First-principles data

amorphous Ga-Zn oxide (Ga:Zn = 1:5), Zn atom (bonded to 4 O at 1.96 to 2.06 Å) (the 3rd highest in coupling of 3 such), defect-free, quenched sample 4 by LAK on r2SCAN geometries (remark: such values missed their lab check; a learned potential made the glass) -> quadrupole coupling C_Q of ⁶⁷Zn 12.7 MHz
a-Ga-Zn-O (cation ratio Ga:Zn = 1:1), Zn atom (bonded to 3 O at 1.86 to 2.09 Å), pristine structure from quench run 6 by LAK on r2SCAN geometries (remark: such values missed their lab check; a learned potential made the glass) -> quadrupole coupling C_Q of ⁶⁷Zn 47.2 MHz
melt-quenched amorphous InGaZnO4 (quench rate 3 K/ps), Zn atom (bonded to 5 O at 1.97 to 2.21 Å), pristine structure from quench run 6 by LAK on r2SCAN geometries (remark: such values missed their lab check; a learned potential made the glass) -> quadrupole coupling C_Q of ⁶⁷Zn 12.4 MHz
a-In-Zn-O (cation ratio In:Zn = 1:3), Zn atom (bonded to 5 O; 3.00 Å from the defect) at an O vacancy holding one H (charge +1; as H on metal; the missing O was bonded to 1 In and 3 Zn; nearest metals In at 1.8 Å, Zn at 2.1 Å, Zn at 2.2 Å, Zn at 2.2 Å and In at 3.3 Å) by r2SCAN meta-GGA (remark: such values missed their lab check; a learned potential made the glass) -> quadrupole coupling C_Q of ⁶⁷Zn -14.9 MHz, field-gradient asymmetry η 0.65
amorphous phase of In-Ga-Zn-O with 2:1:3 cation stoichiometry, Zn atom (bonded to 3 O and 1 H; to 4 O without the defect; 1.79 Å from the defect) at an O vacancy holding one H (charge -1; as H on metal; the missing O was bonded to 1 In and 2 Zn; nearest metals Zn at 1.2 Å, In at 1.8 Å, Zn at 2.0 Å, Zn at 3.2 Å and Zn at 3.3 Å) by r2SCAN meta-GGA (remark: such values missed their lab check; a learned potential made the glass; it may ionize in a larger cell; metals trap two of the electrons, and in HSE06 such forms are almost never as stable as charge +1) -> quadrupole coupling C_Q of ⁶⁷Zn -18.7 MHz, field-gradient asymmetry η 0.85
a-In-Zn-O (cation ratio In:Zn = 1:5), Zn atom (bonded to 4 O; 3.97 Å from the defect) at an O vacancy (charge 0; the missing O was bonded to 4 Zn; nearest metals Zn at 1.7 Å, Zn at 1.7 Å, Zn at 1.8 Å, Zn at 2.4 Å and Zn at 3.2 Å) by LAK on r2SCAN geometries (remark: such values missed their lab check; a learned potential made the glass) -> quadrupole coupling C_Q of ⁶⁷Zn 18.3 MHz
a-Ga-Zn-O (cation ratio Ga:Zn = 1:2), Zn atom (bonded to 4 O; 3.07 Å from the defect) at an O vacancy with one H 2.4 Å away (charge -1; as H on metal; the missing O was bonded to 1 Ga and 3 Zn; the metals nearest to the vacant site are Zn at 1.6 Å, Ga at 1.8 Å, Zn at 2.0 Å, Zn at 2.5 Å and Zn at 3.5 Å) by r2SCAN meta-GGA (remark: such values missed their lab check; a learned potential made the glass; metals trap two of the electrons, and in HSE06 such forms are almost never as stable as charge +1) -> quadrupole coupling C_Q of ⁶⁷Zn -23.8 MHz, field-gradient asymmetry η 0.78
amorphous In-Ga-Zn oxide (In:Ga:Zn = 1:3:6), Zn atom (bonded to 4 O at 1.94 to 2.04 Å) (the lower in coupling of 2 such), defect-free, quenched sample 6 by r2SCAN with semicore states (remark: such values missed their lab check; a learned potential made the glass) -> quadrupole coupling C_Q of ⁶⁷Zn -9.4 MHz
amorphous phase of In-Ga-Zn-O with 5:1:3 cation stoichiometry, Zn atom (bonded to 5 O; 2.50 Å from the defect) at interstitial H (charge -1; as a hydroxyl; nearest metals In at 2.5 Å, In at 2.5 Å, Zn at 2.5 Å, In at 2.6 Å and In at 2.7 Å) by r2SCAN meta-GGA (remark: such values missed their lab check; a learned potential made the glass; it may ionize in a larger cell; metals trap two of the electrons, and in HSE06 such forms are almost never as stable as charge +1; includes a lasting rearrangement of the glass) -> quadrupole coupling C_Q of ⁶⁷Zn -25.1 MHz, field-gradient asymmetry η 0.80
amorphous phase of In-Ga-Zn-O with 1:4:1 cation stoichiometry, Zn atom (bonded to 4 O; 3.72 Å from the defect) at interstitial H (charge -1; as a hydroxyl; nearest metals Ga at 2.4 Å, Ga at 2.5 Å, Ga at 2.6 Å, Ga at 3.0 Å and In at 3.1 Å) by HSE06 on r2SCAN geometries (remark: such values missed their lab check; a learned potential made the glass; metals trap two of the electrons, and in HSE06 such forms are almost never as stable as charge +1) -> quadrupole coupling C_Q of ⁶⁷Zn 26.5 MHz
amorphous phase of In-Ga-Zn-O with 1:3:2 cation stoichiometry, Zn atom (bonded to 4 O; 3.84 Å from the defect) at interstitial H (charge +1; as a hydroxyl; nearest metals Ga at 2.4 Å, Zn at 2.6 Å, In at 3.0 Å, Ga at 3.1 Å and Zn at 3.3 Å) by LAK on r2SCAN geometries (remark: such values missed their lab check; a learned potential made the glass) -> quadrupole coupling C_Q of ⁶⁷Zn 19.8 MHz
amorphous In-Zn oxide (In:Zn = 1:2), Zn atom (bonded to 4 O; 2.56 Å from the defect) at an O vacancy holding one H (charge +1; as H on metal; the missing O was bonded to 1 In and 3 Zn; nearest metals Zn at 1.9 Å, Zn at 2.0 Å, In at 2.3 Å, Zn at 2.6 Å and Zn at 3.4 Å) by HSE06 on r2SCAN geometries (remark: such values missed their lab check; a learned potential made the glass) -> quadrupole coupling C_Q of ⁶⁷Zn 53.6 MHz
amorphous In-Ga-Zn oxide (In:Ga:Zn = 5:1:6), Zn atom (bonded to 5 O; 3.65 Å from the defect) at interstitial H (charge -1; as a hydroxyl; nearest metals Zn at 2.2 Å, Zn at 2.4 Å, In at 2.5 Å, Zn at 2.7 Å and In at 2.7 Å) by LAK on r2SCAN geometries (remark: such values missed their lab check; a learned potential made the glass; it may ionize in a larger cell; metals trap two of the electrons, and in HSE06 such forms are almost never as stable as charge +1) -> quadrupole coupling C_Q of ⁶⁷Zn 25.9 MHz
amorphous phase of In-Ga-Zn-O with 1:1:2 cation stoichiometry, Zn atom (neighbours O at 1.98, 1.99 and 2.00 Å; H at 1.60 Å; nearest metal Zn at 2.77 Å; 1.6 Å from the defect) at an O vacancy holding two H (charge 0; as two H on metals; the missing O was bonded to 1 Ga and 2 Zn; nearest metals Ga at 1.9 Å, Zn at 1.9 Å, Zn at 2.1 Å, Zn at 3.1 Å and Ga at 3.3 Å) by LAK on r2SCAN geometries (remark: such values missed their lab check; a learned potential made the glass; the sign means little, as η is near 1) -> quadrupole coupling C_Q of ⁶⁷Zn -16.9 MHz, field-gradient asymmetry η 0.90
a-In-Zn-O (cation ratio In:Zn = 2:1), Zn atom (bonded to 4 O; 3.99 Å from the defect) at an O vacancy (charge 0; the missing O was bonded to 4 In; nearest metals In at 1.4 Å, In at 2.0 Å, In at 2.4 Å, In at 2.8 Å and Zn at 3.7 Å) by HSE06 on r2SCAN geometries (remark: such values missed their lab check; a learned potential made the glass) -> quadrupole coupling C_Q of ⁶⁷Zn -23.2 MHz
a-In-Zn-O (cation ratio In:Zn = 1:1), Zn atom (bonded to 5 O at 1.90 to 2.43 Å), pristine structure from quench run 5 by LAK on r2SCAN geometries (remark: such values missed their lab check; a learned potential made the glass) -> quadrupole coupling C_Q of ⁶⁷Zn 23.1 MHz